At the ωB97X-D3(BJ) level, the transition state of the gas-phase reaction CoCp2 + Si(OCH3)(OSiH3)3 → Co(CH3O)Cp + Si(OSiH3)3(cyclo[CHCHCHCHCH]) (doublet path, step 1 of 2; second reactant: a molecular model of a methoxy group; surface modeled: silica) (remark: another of the model's groups binds in the highest saddle, which may lie too low; spin-contaminated) shows a magnitude of the imaginary vibrational frequency of 37 cm^-1, an overall charge on the first reactant's atoms by Hirshfeld (stockholder) partitioning of 0.26 e and a summed atomic spin populations Σρ_spin of the reactant 1 fragment of 0.98. According to r²SCAN, an O atom (bonded to 1 In, 1 Ga and 1 Zn; 2.80 Å from the defect) at an O vacancy holding one H (charge -1; as H on metal; the missing O was bonded to 1 Ga and 2 Zn; nearest metals Zn at 1.2 Å, Zn at 1.8 Å, Ga at 1.9 Å, Zn at 3.3 Å and Ga at 3.8 Å) in InGaZnO$_{4}$ in a low-density amorphous state at 5.53 g/cm³ (remark: not checked against measurements; a learned potential made the glass; it may ionize in a larger cell; metals trap two of the electrons, and in HSE06 such forms are almost never as stable as charge +1; without the cell's charged background, about 0.2 eV higher per unit of positive charge; with the core hole its sign may differ) has an initial-state chemical shift of the O 1s binding energy from its mean in the defect-free film of -0.40 eV and an initial-state contribution to the O 1s binding energy shift, referenced to the same atom with no defect present of -0.14 eV. At the HSE06 on r2SCAN geometries level, an O atom (of a hydroxyl; neighbours Zn at 1.96 Å (which has 5 O), Zn at 2.08 Å (4 O); H at 0.970 Å; 0.97 Å from the defect) at interstitial H (charge -1; as a hydroxyl; nearest metals Ga at 2.5 Å, Zn at 2.6 Å, Zn at 2.8 Å, Zn at 2.8 Å and Ga at 3.1 Å) in amorphous gallium zinc oxide with an atomic Ga:Zn ratio of 1:1 (remark: such values missed their lab check; a learned potential made the glass; metals trap two of the electrons; includes a lasting rearrangement of the glass; the sign means little, as η is near 1) shows a nuclear quadrupole coupling constant C_Q of ¹⁷O of 6.57 MHz and a quadrupolar asymmetry parameter η$_{Q}$ of 0.94. According to r²SCAN, a nearest-neighbor $\mathrm{O_{S}}$–$\mathrm{Se_{S}}$ pair in 2H-MoS$_{2}$ (space group P6$_{3}$/mmc, No. 194) (2H polytype, at the measured lattice, charge 0, C1 symmetry, atom: the defect's O, with 3 Mo as neighbours) has a single-atom spring constant k$_{max}$ along the stiffest direction with all other atoms clamped of 16.1 eV/Å², an on-site force constant along the intermediate principal axis (all other atoms fixed) of 13.2 eV/Å² and an on-site IFC (softest axis, other atoms fixed) of 12.6 eV/Å².